First-principles data

Within Stillinger-Weber (force field), triclinic ordered HgSe0.25Te0.5S0.25 (space group P1, triclinic) is found to have a volume of 29.9 Å³ per atom. orthorhombic Ag2CoF4 (space group Pbam, orthorhombic) was studied in PBE+U, where its volume equals 14.4 Å³ per atom.